Calculated properties

Q: What does r2SCAN give for a C–La defect pair (C_O–La_Hf) in m-HfO₂ (charge +3, at a 3-fold site of O, C1 symmetry, local vibrational mode: the 3rd highest of 3) (remark: may lie within the host's longitudinal optical band)?
A: The mode kinetic energy fraction on O at 1.30 Å from the defect's C is 0.43, the mode kinetic energy fraction on O at 1.32 Å from the defect's C is 0.40 and the mode kinetic energy fraction on the defect C is 0.13.

Task: estimate the r2SCAN+rVV10 result for the band of the symmetric Si-C stretch of CH3 bonded to Si (mixed with the motion of the slab's own bonds; one mode per cell) at the reacting site after the step SiMe3(NMe2) → SiMe3* + NMe2* on bare α-quartz SiO2(0001), closed by siloxane bridges (1.4 nm² cell) (remark: the product may have lower forms).
Answer: ⟨d⟩ of the stretching bonds 1.859 Å and longitudinal Cartesian force constant between the bonded atoms 15.3 eV/Å²